Calculated properties

With r2SCAN, we obtain for NiCa₄Ba₂ (I4/mmm) a local magnetic moment on Ba of 0.05 Bohr magnetons and a local magnetic moment on Ni of 0.11 Bohr magnetons.

With r2SCAN, we obtain for Ga₃PdNi₂ (P4/mmm) an average interband ε₂ between 800 and 2500 nm of 8.8.

Calculations on Fe₂Se₃S (Pm) with r2SCAN yield a B/G of 1.22, a longitudinal sound velocity v_L of 6.39 km s⁻¹, a shear wave velocity of 4.00 km s⁻¹, a Debye-averaged speed of sound of 4.40 km s⁻¹, a Debye temperature θ_D of 523 K and a κ_L,min of 1.3 W m⁻¹ K⁻¹.

Calculations on SrNiCuAl5 (Imm2) with r2SCAN yield a density of electronic states at ε_F of 0.26 per eV per atom.

Calculations on Ga₄In₃Ge₂ (P6̄2m) with r2SCAN yield an unscreened Drude plasma energy of 6.47 eV, a minimum Drude plasma frequency over polarization directions of 6.22 eV, an energy of the lowest plasmon mode of 13.07 eV, a −ε_1/ε_2 at 633 nm of 1.1, a solar absorptance of an opaque sample of 18 % and a T_lum (film thickness 10 nm) of 8 %.

Calculations on BaAcNpN4 (I4mm) with r²SCAN with spin–orbit coupling yield a spin-orbit-induced spin splitting in the valence band of 39 meV, a conduction-band spin splitting of 13 meV and a k-linear conduction-band spin-splitting coefficient of 0.17 eV Å.

With r²SCAN+rVV10, we obtain for C₁₄H₁₈CdO₁₂S₂ (P1̄) a 11 component of the elastic stiffness tensor in Voigt notation of 54.2 GPa, a 12 component of the elastic stiffness tensor in Voigt notation of 15.5 GPa, a 13 component of the elastic stiffness tensor in Voigt notation of 27.0 GPa, a 22 component of the elastic stiffness tensor in Voigt notation of 25.4 GPa, a 23 component of the elastic stiffness tensor in Voigt notation of 16.6 GPa and a 33 component of the elastic stiffness tensor in Voigt notation of 90.0 GPa.

With r2SCAN, we obtain for GaCuLa₂ (Pmmn) an EFG tensor eigenvalue V_zz for La of -5.07 ×10²¹ V/m², an asymmetry parameter η of the La EFG tensor of 0.53, a magnitude of the La quadrupole coupling constant of 25.3 MHz, a maximum lanthanum nuclear quadrupole resonance (NQR) frequency of 5.25 MHz, an EFG tensor eigenvalue V_zz for Cu of 3.54 ×10²¹ V/m² and an asymmetry parameter η of the Cu EFG tensor of 0.22.

With r2SCAN, we obtain for NbSnF₆ (C2/m) a magnetic polarization J of 0.077 T.

With r2SCAN, we obtain for Ca2PtGe3 (Fmmm) a mean Ca Bader volume of 14.2 Å^3, a mean Pt Bader volume of 29.8 Å^3 and a mean Ge Bader volume of 24.7 Å^3.

Calculations on RbBa2Bi2O7 (I4mm) with r2SCAN yield a d_NN(Bi–O) of 2.07 Å, a d_NN(Ba–O) of 2.55 Å and a d_NN(Rb–O) of 2.72 Å.

Calculations on C₁₂H₈Br₂N₂O₂ (P2₁/c) with r²SCAN+rVV10 yield a C 2p electron count per atom (filled states) of 2.8, a C 2p-band center vs. VBM (occupied states) of -5.37 eV, a H 1s electron count per atom (filled states) of 0.7, a H 1s-band center vs. VBM (occupied states) of -6.47 eV, an O 2p electron count per atom (filled states) of 4.5 and an O 2p-band center vs. VBM (occupied states) of -3.56 eV.

With r2SCAN, we obtain for Ga₃RuSr (C2/m) a 44 component of the elastic stiffness tensor in Voigt notation of 22.4 GPa, a 55 component of the elastic stiffness tensor in Voigt notation of 45.8 GPa, a 66 component of the elastic stiffness tensor in Voigt notation of 63.7 GPa, a 15 component of the elastic stiffness tensor in Voigt notation of -17.5 GPa, a 25 component of the elastic stiffness tensor in Voigt notation of -11.5 GPa and a 35 component of the elastic stiffness tensor in Voigt notation of 2.7 GPa.

Calculations on BiRbGeO₄ (P2₁/m) with r2SCAN yield a computed min. direct gap (incl. SOC) of 3.40 eV.

Calculations on orthorhombic perovskite NiTmO₃ with r²SCAN+U yield a N_5d(E_F) of Tm in states/(eV·Tm atom) of 0.014, a N_3d(E_F) of Ni in states/(eV·Ni atom) of 0.19 and a N_2p(E_F) of O in states/(eV·O atom) of 0.13.

Calculations on Ga₂IrY₈ (C2/m) with r2SCAN yield a 11 component of the elastic stiffness tensor in Voigt notation of 85.2 GPa, a 12 component of the elastic stiffness tensor in Voigt notation of 37.3 GPa, a 13 component of the elastic stiffness tensor in Voigt notation of 41.6 GPa, a 22 component of the elastic stiffness tensor in Voigt notation of 91.3 GPa, a 23 component of the elastic stiffness tensor in Voigt notation of 49.6 GPa and a 33 component of the elastic stiffness tensor in Voigt notation of 88.1 GPa.